At the r2SCAN ΔSCF level, a Ga atom (with a share of the trapped electrons; neighbours O at 1.87, 1.94 and 1.98 Å; nearest metal Ga at 2.43 Å; 1.41 Å from the defect) at an O vacancy (charge 0; the missing O was bonded to 3 Ga; nearest metals Ga at 1.4 Å, Ga at 1.6 Å, Ga at 2.3 Å, Ga at 3.1 Å and Ga at 3.6 Å) in amorphous Ga2O3 (remark: not checked against measurements; a learned potential made the glass) shows a gallium 2p core-level binding energy minus its mean value in the film without defects of -0.02 eV.

According to HSE06 ΔSCF on r2SCAN geometries, a Ga atom (with a share of the trapped electrons; neighbours O at 1.86, 1.93 and 1.94 Å; nearest metal Ga at 2.49 Å; 3.1 Å from the defect) at interstitial H (charge -1; as a hydroxyl; nearest metals In at 2.3 Å, Ga at 2.5 Å, Ga at 2.6 Å, Ga at 2.7 Å and Zn at 3.0 Å) in amorphous InGaZnO_x (In/Ga/Zn molar ratio 2/3/1) (remark: not checked against measurements; a learned potential made the glass; metals trap two of the electrons, and in HSE06 such forms are almost never as stable as charge +1; includes a lasting rearrangement of the glass; without the cell's charged background, about 0.2 eV higher per unit of positive charge) has a gallium 2p core-level binding energy minus its mean value in the film without defects of -0.41 eV.